Crystal; Space group; System; Theory; Remark; Result
Zn2SiGeN4; No. 7; (001)-plane biaxial strain: -2%; HSE06@PBE; -; calculated energy band gap 4.43 eV
Mo2S3Te; No. 31; -; PBE+D3(BJ); -; "calculated density 6.042 g cm⁻³; ⟨dNN⟩ 2.451 Å; a-axis lattice constant 3.235 Å; unit-cell parameter b 5.565 Å; lattice parameter c 12.69 Å; average distance from the Mo site to its 6 nearest neighbors 2.482 Å"
MoW2S6; -; nanosheet, uniaxial strain εxx = +2.4%, x ∥ shortest lattice vector; PBE+rVV10L; -; conduction band minimum below the vacuum level 4.07 eV
HfN; No. 225; in the TiN lattice; DFT-LDA; without LO-TO splitting; highest-frequency Γ mode without LO–TO splitting 732 cm^-1
CrFe2O4; No. 15; in the Mn2CrO4 lattice; r2SCAN meta-GGA; -; "electronic density of states near the Fermi level (within about 0.4 eV) 0.528 states/eV per atom; spin polarization ratio near the Fermi energy -16.24 %; largest local spin magnetic moment μ_spin 3.866 Bohr magnetons"
SnTiHfSiO8; No. 47; -; MACE-MPA-0 (machine-learned potential); -; ΔEf -2.72 eV/atom
ZnPb2S2Te; No. 107; P = 4.5 GPa; DFT (PBE); -; relative volume change -9.204 %
Sc2CaSi2O8; No. 165; in the CaGa2Si2O8 lattice; DFT (PBE); -; "⟨dNN⟩ 1.723 Å; average distance from the Sc site to its 4 nearest neighbors 1.970 Å"
WZ InP; -; (0001)-plane biaxial strain: +1%; DFT (PBEsol); -; min. optical phonon freq. at Γ (imag. as negative) 50.76 cm^-1
AuCu6; R-3m; -; DFT (PBEsol); -; ΔEf 0.06 eV/atom
Ru3Mo; No. 44; -; LAK; -; "electronic density of states near the Fermi level (within about 0.2 eV) 0.808 states/eV per atom; mean magnitude of the group velocity on the Fermi surface 5.136 10⁵ m/s"
Nb7ZrN8; No. 12; (010)-plane biaxial strain: +2%; DFT (PBE); -; "electronic density of states near the Fermi level (within about 0.4 eV) 0.393 states/eV per atom; elastic strain energy 12.52 meV atom⁻¹; average in-plane normal stress (+ tensile, − compressive) 8.980 GPa"
FeCo9; P-6m2; at 1.5 GPa; WC; -; calculated energy band gap 0.00 eV
AuBe; No. 221; -; PW91; -; "electronic density of states near the Fermi level (within about 0.2 eV) 0.235 states/eV per atom; mean magnitude of the group velocity on the Fermi surface 12.81 10⁵ m/s"
GaSi11; No. 8; -; DFT (PBEsol); -; cell volume per atom 15.2 A^3/atom
CuCo5; No. 189; under uniaxial strain of +3.6% in the [1-100] direction, other dimensions fixed; MEAM (force field); -; "elastic strain energy 11.63 meV atom⁻¹; σ (uniaxial, tension positive) 5.710 GPa"
Cd3Mg5S8; No. 16; +0.5% uniaxial deformation along [100]; HSE06@PBE; -; calculated minimum direct band gap 3.403 eV
Y2CdSe4; P3m1; at 1.5 GPa; DFT (PBEsol); -; cell volume per atom 31.5 A^3/atom
Cd5S2Se2Te; No. 119; -; Stillinger-Weber (force field); -; "isotropic shear modulus μ (Hill approximation) 30.47 GPa; aggregate Young's modulus Y (VRH) 76.75 GPa; single-crystal elastic constant C11 92.91 GPa; single-crystal elastic constant C12 27.29 GPa; single-crystal elastic constant C13 37.48 GPa; single-crystal elastic constant C33 88.23 GPa"
In3BN4; P3m1; -; LAK; -; cell volume per atom 13.8 A^3/atom
Zn3STe2; No. 156; -; GLLB-SC; -; conduction-band effective mass 0.16 m0
Cd5S2Se3; No. 12; under +6.75% shear between [100] and [010]; PBE+D3; doubtful; electronic density of states near the Fermi level (within about 0.2 eV) 0.102 states/eV per atom
NbTiHfN3; No. 107; +0.5% uniaxial deformation along [110]; DFT (PBEsol); -; calculated energy band gap 0.00 eV
LiKSe; No. 129; -0.8% uniaxial deformation along [100]; r²SCAN+D3(BJ); -; "min. optical phonon freq. at Γ (imag. as negative) 93.79 cm^-1; average high-frequency dielectric constant 3.731; mean long-wavelength refractive index 1.932"